First-principles data

With rev-vdW-DF2, we obtain for CH3 adsorbed on Mo(321) precovered with 7.2 Cl per nm² (1.11 nm² cell) a shortest bond from adsorbate C to surface Mo of 2.29 Å and a longest C-H bond length within the adsorbate of 1.11 Å.